{"formula": "Al2Mg2CaN4", "sg": "Cm", "xc": "DFT (r2SCAN)", "maximum directional lattice thermal conductivity at 300 K from the Boltzmann transport equation with r2SCAN [W/mK]": 17.67}
{"formula": "sphalerite (ZnS)", "xc": "at 0 K, r2SCAN+rVV10", "largest clamped electro-optic coefficient [pm/V]": 1.97, "maximum clamped electro-optic figure of merit n³r [pm/V]": 24.9, "maximum clamped n³r/ε (ε along the applied field) [pm/V]": 2.96}
{"formula": "BaBi2Ta2O9", "sg": "I4/mmm", "xc": "hybrid DFT (HSE06)", "calculated smallest direct gap [eV]": 3.77, "mass density [g/cc]": 9.20}
{"formula": "ceria (CeO2)", "sg": "Fm-3m", "lab value": "formation enthalpy -1089 kJ/mol (fluorite, 298 K)", "xc": "DFT (r2SCAN)", "E_f [eV per atom]": -3.7}
{"formula": "FeSrSbO5", "sg": "Pbam", "xc": "r2SCAN+U", "bulk modulus [GPa]": 121}
{"formula": "Tb4C2N", "sg": "R-3m", "xc": "DFT (r2SCAN)", "mass density [g/cc]": 8.19, "E_hull (compound itself excluded from the hull) [meV/atom]": 11, "total DOS at the Fermi energy [per eV per atom]": 0.22}
{"formula": "In3ZnBa2", "sg": "Cm", "xc": "r2SCAN+rVV10", "photon-energy span of the hyperbolic band [eV]": 0.00, "CIE 1976 a,b chroma": 2, "CIE L*": 78.8, "a* (CIE 1976 L*a*b*)": 1, "CIELAB b*": -2, "lowest principal plasma energy [eV]": 2.81}
{"formula": "Ga5Ru3Sm2", "sg": "Ibam", "xc": "DFT (r2SCAN)", "remark": "4f moments left out; the magnetic order is undecided", "net magnetization [Bohr magnetons per atom]": 0.0}